Simulation summary

Task: estimate the r²SCAN+rVV10 result for Rb₂CuAl₄Si₂ (rubidium copper aluminum silicide) in I4/mmm, #139.
Answer: shear modulus μ 22 GPa and Young's modulus (Y) 54 GPa

Task: estimate the r2SCAN meta-GGA result for the (102) surface of HfNTe in P4/nmm (remark: perhaps lowered by a distortion).
Answer: E_surf 0.18 J m-2

Task: estimate the the study of a defect (r²SCAN, against HSE06's band edges) result for a substitutional As impurity at the Ga site in GaCaSiN₃ in Cc, #9.
Answer: defect formation energy E_f (EF at midgap, most favorable chemical potentials) 4.01 eV

Task: estimate the HSE06 hybrid DFT result for Ta₂SiTe₂Se₂ in P2₁/c, #14.
Answer: calculated direct band gap 0.73 eV and calculated electronic band gap Eg with SOC included 0.24 eV